compound & space group & case & method & remark & result \\
\hline
IrAl intermetallic & Pm$\bar{3}$m, #221 & Cu-for-Ir substitution (Cu$_\text{Ir}$) & optB86b-vdW on r2SCAN geometries & not checked against measurements; may not be converged with the cell's size & Cu impurity formation energy, referenced to bulk Cu and bulk Ir 1.18 eV \\
TaB2 & P6/mmm & Au on B's site & PBEsol on r2SCAN geometries & not checked against measurements & Au impurity formation energy, referenced to bulk Au and bulk B 4.23 eV \\
nickel disilicide & Fm$\bar{3}$m, #225 & Cd interstitial (Cd$_\text{i}$) & r2SCAN & not checked against measurements; it pushes an atom of Si off its site & dissolution energy of Cd, referenced to bulk Cd 5.13 eV \\
niobium disilicide & P6$_2$22, #180 & In-for-Si substitution (In$_\text{Si}$) & r2SCAN & not checked against measurements & In impurity formation energy, referenced to bulk In and bulk Si 1.75 eV \\
single W impurity in porous organosilicate glass (SiCOH) with methyl groups numbering two-thirds of the Si atoms & - & in charge state +2, E$_F$ = (E$_{VBM}$ + E$_{CBM}$)/2, averaged over the most favourable site per cell & DD-PBE0 on r2SCAN geometries & not checked against measurements; the glass is a bond-switching model; this method may prefer other sites & formation energy with μ_W set to the energy of an isolated W atom -1.00 eV \\
a-GeS$_2$ & - & one Ne atom, at the minimum-energy site of one simulation cell, centre 3.22 Å from the closest atom of the guest-free glass, closest contact Ne···S = 3.23 Å & PBE0-D3(BJ) on r2SCAN+rVV10 geometries & not checked against measurements; a learned potential made the glass; a lower site may be missing & ΔE$_{sol}$ (free gas → dissolved state, negative if exothermic) -0.07 eV \\
trinickel silicide & Pm$\bar{3}$m, #221 & Ge interstitial (Ge$_\text{i}$) & PBEsol on r2SCAN geometries & not checked against measurements; it pushes an atom of Si off its site & dissolution energy of Ge, referenced to bulk Ge 3.68 eV \\
extra iridium atom in organosilicate glass (SiCOH) in which every Si bears one methyl group & - & in charge state -1, E$_F$ = (E$_{VBM}$ + E$_{CBM}$)/2, averaged over the most favourable site per cell & PBEsol on r2SCAN geometries & not checked against measurements; the glass is a bond-switching model & dissolution energy relative to bulk Ir 4.69 eV; formation energy with μ_Ir set to the energy of an isolated Ir atom -3.68 eV \\
rhodium aluminide & Pm$\bar{3}$m, #221 & Re-for-Rh substitution (Re$_\text{Rh}$), rich limits from the elemental reference phases or the onset of spontaneous vacancy formation, neglecting secondary compound phases & RPBE on r2SCAN geometries & not checked against measurements & heat of solution of bulk rhenium at the Rh-rich limit 1.50 eV; heat of solution of bulk rhenium at the Al-rich limit -0.09 eV \\
titanium monocarbide & Fm$\bar{3}$m, #225 & iodine trapped by the titanium vacancy, iodine absorbed from gaseous I2 at a site bordered by 6 C, counting the cost of creating the vacancy by moving one Ti to its elemental phase & PBEsol on rescaled r2SCAN geometries & not checked against measurements & solution energy without ZPE correction 9.39 eV; energy of solution corrected for zero-point vibrations using r2SCAN frequencies 9.41 eV \\
a-C:H (36% H) containing one added Ir atom & - & in charge state +1, E$_F$ = (E$_{VBM}$ + E$_{CBM}$)/2, averaged over the most favourable site per cell & DD-PBE0 on r2SCAN geometries & not checked against measurements; the glass is a bond-switching model; charge or spin leaves the guest in some cells & formation energy with μ_Ir set to the energy of an isolated Ir atom -3.18 eV \\
interstitial Mo in amorphous Na$_2$Si$_2$O$_5$ & - & in charge state +1, E$_F$ = (E$_{VBM}$ + E$_{CBM}$)/2, averaged over the most favourable site per cell & DD-PBE0 on r2SCAN geometries & not checked against measurements; a learned potential made the glass & formation energy with μ_Mo set to the energy of an isolated Mo atom -2.83 eV \\
rhodium silicide & Pnma, #62 & Au-for-Si substitution (Au$_\text{Si}$), rich limits from the elemental reference phases or the onset of spontaneous vacancy formation, neglecting secondary compound phases & PBEsol on r2SCAN geometries & not checked against measurements & heat of solution of bulk gold at the Rh-rich limit 1.60 eV; heat of solution of bulk gold at the Si-rich limit 3.37 eV \\
scandium trialuminide & Pm$\bar{3}$m, #221 & Be-for-Al substitution (Be$_\text{Al}$), rich limits from the elemental reference phases or the onset of spontaneous vacancy formation, neglecting secondary compound phases & RPBE on r2SCAN geometries & not checked against measurements & heat of solution of bulk beryllium at the Al-rich limit 0.68 eV; heat of solution of bulk beryllium at the Sc-rich limit 0.10 eV \\
AuAl2 & Fm-3m & Sc on Al's site & RPBE on r2SCAN geometries & not checked against measurements & Sc impurity formation energy, referenced to bulk Sc and bulk Al -0.16 eV \\
rhenium & P6$_3$/mmc, #194 & F–vacancy complex, F coordination: 3 Re, incl. E$_f$(vacancy), F source: F$_2$ gas & RPBE on rescaled r2SCAN geometries & not checked against measurements & solution energy without ZPE correction 2.00 eV; energy of solution corrected for zero-point vibrations using r2SCAN frequencies 2.03 eV \\
vanadium mononitride & P$\bar{6}$m2, #187 & Os-for-vanadium substitution (Os$_\text{V}$), rich limits from the elemental reference phases or the onset of spontaneous vacancy formation, neglecting secondary compound phases & optB86b-vdW on r2SCAN geometries & not checked against measurements & heat of solution of bulk osmium at the V-rich limit 3.72 eV; heat of solution of bulk osmium at the N-rich limit 0.99 eV \\
interstitial Ir in amorphous Y$_2$O$_3$ & - & in charge state -1, E$_F$ = (E$_{VBM}$ + E$_{CBM}$)/2, averaged over the most favourable site per cell & PBEsol on r2SCAN geometries & not checked against measurements; a learned potential made the glass & dissolution energy relative to bulk Ir 3.02 eV; formation energy with μ_Ir set to the energy of an isolated Ir atom -5.35 eV \\
TiSi2 & Cmcm & Bi on Ti's site & r2SCAN & not checked against measurements & Bi impurity formation energy, referenced to bulk Bi and bulk Ti 7.61 eV \\
extra Ag atom in amorphous SiOₓ with x = 1.5 & - & q = 0, average of the lowest-energy sites of the cells & DD-PBE0 on r2SCAN geometries & not checked against measurements; the glass is a bond-switching model; charge or spin leaves the guest in some cells & formation energy with μ_Ag set to the energy of an isolated Ag atom -0.01 eV \\
single Ir interstitial in amorphous sp² BN & - & q = 0, average of the lowest-energy sites of the cells & HSE06 on r2SCAN geometries & not checked against measurements; the glass is a bond-switching model; the guest binds to a flaw of the glass in some cells; the glass settled further in some cells & formation energy with μ_Ir set to the energy of an isolated Ir atom -4.33 eV \\
extra Ni atom in OSG (SiCOH) in which one quarter of the bridges are CH$_2$ & - & in charge state +1, E$_F$ = (E$_{VBM}$ + E$_{CBM}$)/2, averaged over the most favourable site per cell & DD-PBE0 on r2SCAN geometries & not checked against measurements; the glass is a bond-switching model & formation energy with μ_Ni set to the energy of an isolated Ni atom -1.42 eV \\
Ni$_2$Al$_3$ intermetallic & P$\bar{3}$m1, #164 & Pd-for-Al substitution (Pd$_\text{Al}$), lowest-energy inequivalent site, rich limits bounded by the elemental phases or spontaneous vacancy formation, competing compounds not considered & RPBE on r2SCAN geometries & not checked against measurements & heat of solution of bulk palladium at the Ni-rich limit -0.22 eV; heat of solution of bulk palladium at the Al-rich limit 0.78 eV \\
ZrC & Fm-3m & B trapped at a vacancy of C, B next to 6 Zr, including the vacancy's formation, B taken from B2H6 with release of H2, removed C referred to the pure element & r2SCAN+rVV10 on rescaled r2SCAN geometries & not checked against measurements & solution energy without ZPE correction 1.32 eV; energy of solution corrected for zero-point vibrations using r2SCAN frequencies 0.98 eV \\
copper & Fm$\bar{3}$m, #225 & Os substitutional (Os$_\text{Cu}$) & RPBE on r2SCAN geometries & not checked against measurements & dissolution energy of Os, referenced to bulk Os 1.56 eV \\
tantalum mononitride & P$\bar{6}$2m, #189 & Zr-for-Ta substitution (Zr$_\text{Ta}$), lowest-energy inequivalent site & PBEsol on r2SCAN geometries & not checked against measurements; may not be converged with the cell's size & Zr impurity formation energy, referenced to bulk Zr and bulk Ta -1.37 eV \\
titanium mononitride & Fm$\bar{3}$m, #225 & Sc-for-Ti substitution (Sc$_\text{Ti}$), rich limits from the elemental reference phases or the onset of spontaneous vacancy formation, neglecting secondary compound phases & optB86b-vdW on r2SCAN geometries & not checked against measurements & heat of solution of bulk scandium at the Ti-rich limit -1.26 eV; heat of solution of bulk scandium at the N-rich limit -3.77 eV \\
ruthenium aluminide & Pm$\bar{3}$m, #221 & La-for-Al substitution (La$_\text{Al}$) & RPBE on r2SCAN geometries & not checked against measurements & La impurity formation energy, referenced to bulk La and bulk Al 2.88 eV \\
tungsten disilicide & I4/mmm, #139 & Cd interstitial (Cd$_\text{i}$) & r2SCAN & not checked against measurements; may not be converged with the cell's size; a lower, disordered structure isn't counted; it pushes an atom of Si off its site & dissolution energy of Cd, referenced to bulk Cd 8.26 eV \\
dinickel silicide & Pnma, #62 & Sc-for-Si substitution (Sc$_\text{Si}$), rich limits from the elemental reference phases or the onset of spontaneous vacancy formation, neglecting secondary compound phases & PBEsol on r2SCAN geometries & not checked against measurements & heat of solution of bulk scandium at the Ni-rich limit -1.07 eV; heat of solution of bulk scandium at the Si-rich limit 0.80 eV \\
niobium(IV) carbide & Fm$\bar{3}$m, #225 & Re-for-Nb substitution (Re$_\text{Nb}$) & optB86b-vdW on r2SCAN geometries & not checked against measurements & Re impurity formation energy, referenced to bulk Re and bulk Nb 2.69 eV \\
palladium silicide & P$\bar{6}$2m, #189 & Ir-for-Pd substitution (Ir$_\text{Pd}$), lowest-energy inequivalent site, rich limits bounded by the elemental phases or spontaneous vacancy formation, competing compounds not considered & PBEsol on r2SCAN geometries & not checked against measurements & heat of solution of bulk iridium at the Pd-rich limit 0.43 eV; heat of solution of bulk iridium at the Si-rich limit -0.72 eV \\